Simulation summary

compound; symmetry; system; method; remark; result
Ir(111) surface with a 1/4 ML (2×2) oxygen overlayer in fcc hollow sites; -; S atom (bonded to 2 O, and to O of the surface) of intact adsorbed SO2, at a coverage of 0.98/nm²; RPBE ΔSCF on r2SCAN+rVV10 geometries; a bond of the surface opens; S 2p3/2 XPS peak position on a Fermi-referenced binding-energy scale calibrated with one measured line 165.50 eV
atomic F adsorbed on hydroxylated β-Ga2O3(010), with 5.8 terminal OH and 5.8 bridging OH per nm²; -; surface coverage 0.73 /nm²; RPBE-D3//r2SCAN+rVV10; "not checked against measurements; a bond of the surface opens"; "adsorbate binding energy E_b (more negative = stronger binding) -2.14 eV; adsorption energy relative to ½ F2 -1.16 eV"
Rh; Fm-3m; W migration by the vacancy mechanism, path: the lowest for long-range travel, on Rh's site, paired with a vacancy of Rh; RPBE; -; migration barrier 2.13 eV
amorphous In-Ga-Zn oxide (In:Ga:Zn = 1:2:1); -; "O atom (bonded to 3 Ga; 2.72 Å from the defect) at interstitial H (charge -1; as a hydroxyl; nearest metals Ga at 2.3 Å, Zn at 2.3 Å, In at 2.6 Å, Ga at 2.8 Å and Ga at 3.0 Å)"; DFT (r2SCAN); "not checked against measurements; a learned potential made the glass; it may ionize in a larger cell; metals trap two of the electrons, and in HSE06 such forms are almost never as stable as charge +1; without the cell's charged background, about 0.2 eV higher per unit of positive charge; with the core hole its sign may differ"; "O 1s XPS binding energy shift (initial-state approximation) referenced to the mean of all O sites in the defect-free film 0.43 eV; initial-state O 1s core-level binding energy shift relative to the same atom in the defect-free structure 0.10 eV"
trigonal magnesium aluminum silicide (MgAl2Si2); P-3m1; structure optimized with r2SCAN; PBEsol + Boltzmann transport with a constant relaxation time; the same calculation in r2SCAN missed its lab check on Hall coefficients for a constant mean free path; "ordinary R_H (B ∥ a, B → 0, 295 K) -11.5 ×10⁻¹⁰ m³/C; ordinary Hall resistivity per unit field ρ_H/B at 295 K for weak B along c (negative for electron-like conduction) -10.6 ×10⁻¹⁰ m³/C; low-field ordinary Hall constant at 295 K, averaged over field directions (positive if hole-like) -11.2 ×10⁻¹⁰ m³/C"
MoO(OH)Br2* + H* → MoOBr2* + H2O* on the Mo/N-terminated β-Mo2N(001) surface; -; -; rev-vdW-DF2; this method puts whole depositions too far uphill; energy change of the surface reaction, each species adsorbed on its own 1.54 eV
cubic W; Im-3m; under (123)[11-1] shear, all other stress components relaxed; DFT (r2SCAN); -; "length of the most stretched W–W bond at 0% shear strain 2.743 Å; length of the most stretched W–W bond at 1.4% shear strain 2.756 Å; length of the most stretched W–W bond at 3.5% shear strain 2.779 Å; length of the most stretched W–W bond at 7% shear strain 2.822 Å; length of the most stretched W–W bond at 10.5% shear strain 2.873 Å; length of the most stretched W–W bond at 14% shear strain 2.928 Å"
surface reaction CH3NH2(ads) → CH2NH2(ads) + H(ads) on ScSi(010) with mixed Sc/Si termination (c < a < b); -; -; r2SCAN+rVV10//rev-vdW-DF2; "not checked against measurements; the program warned about an electronic state"; energy change of the surface reaction, each species adsorbed on its own 0.04 eV